Computed values

DD-r2SCAN gives the sulfur–strontium complex (SO–SrHf) in monoclinic HfO2 in P2_1/c (in its lowest form at each charge) (remark: not checked against measurements) a P_min (q = +2, EF at VBM), lowest principal value of the elastic dipole tensor Pij (P > 0 for expansion) of 16.9 eV, a middle eigenvalue of the elastic dipole tensor, charge state +2, EF at the valence band maximum (positive for lattice expansion) of 26.9 eV and a P1 in the +2 charge state for EF = Ev (elastic dipole principal values ordered P1 ≥ P2 ≥ P3, positive for dilatation of the crystal) of 31.7 eV.
HSE gives the fluorine–vacancy complex (FO–VO) in alpha-quartz SiO2 (net spin 1 μB at charge +2 and 0 μB at charge +1, in a metastable form at charge +2) (remark: one charge is never the lowest (negative U); the pair isn't bound at some charges) an ε(2+/+) − Ev of 0.00 eV and an Ec − ε(2+/+) of 7.82 eV.
r2SCAN on r2SCAN+rVV10 geometries gives a C atom (in a molecule with no bond to the surface; bonded to 3 H and N; one of 2 alike) of intact adsorbed 1,3-dimethylimidazol-2-ylidene on hydroxylated α-Al2O3(0001) surface with 15.3 bridging OH groups per nm² (coverage 0.73 per nm²) a ground-state QTAIM charge of C of 0.33 e, a Bader charge on C in the core-hole state, including the charge of the hole of -0.77 e, a ΔN_Bader of the adsorbate (core-hole state minus ground state, overestimates charge transfer) of 0.07 and a max–min spread in initial-state C 1s chemical shifts among like atoms of 0.07 eV.
optB86b-vdW on r2SCAN geometries predicts that a substitutional silver impurity at the aluminum site (AgAl) in Ru-Al compound Ru2Al3 in I4/mmm (the lowest of the inequivalent sites, rich limits set by the pure elements or spontaneous vacancies, ignoring other compounds) (remark: not checked against measurements) has a dissolution energy of Ag from bulk Ag (Ru-rich) of 1.36 eV and a dissolution energy of Ag from bulk Ag (Al-rich) of 2.48 eV.
LAK on r2SCAN geometries gives an O atom (bonded to 1 In and 2 Ga; 2.76 Å from the defect) at an O vacancy holding one H (charge +1; as H on metal; the missing O was bonded to 2 In and 2 Ga; nearest metals Ga at 1.8 Å, In at 2.2 Å, Ga at 2.3 Å, In at 2.4 Å and Ga at 3.4 Å) in a-InGaO (In:Ga = 2:1) (remark: such values missed their lab check; a learned potential made the glass; the structure isn't a minimum in HSE06) an oxygen-17 quadrupolar coupling C_Q of 5.91 MHz.
PBE0-D3(BJ)/SMD//B3LYP-D4 predicts that the aqueous cleavage of the Si-O bond of SiF3-OSiH3 (a cluster model of SiO2) by H2O2 (keeping its O-O bond) (3 further explicit waters, etchant at 1 mol/L, an alternative to the lowest path found, associative path) (remark: this method missed its lab check) has a Gibbs energy of activation at 25 °C taken as the largest increase from the reactants or any preceding minimum of 66.7 kJ mol⁻¹.
r2SCAN on r2SCAN+rVV10 geometries predicts that the reaction Sn-O + H2O → Sn-OH + H-O of one molecule with one Sn-O bond in vitreous ZnSnO3 (at one 2.29 Å bond picked for a low product, with the attacked Sn bonded to 6 O, and the leaving O to 2 Zn and 2 Sn at angles of 97°, 102° and 133° to the bond) (remark: not checked against measurements; a learned potential made the glass; the search is unsure in glasses with a metal) has an energy of the pre-reaction complex relative to the gas-phase molecule and the bare glass of -0.28 eV.
HSE predicts that helium in an interstitial position (He_i) in cubic BAs (in the lowest form on its migration path) (remark: not checked against measurements) has a defect relaxation volume for q = 0 of 4.6 Å^3.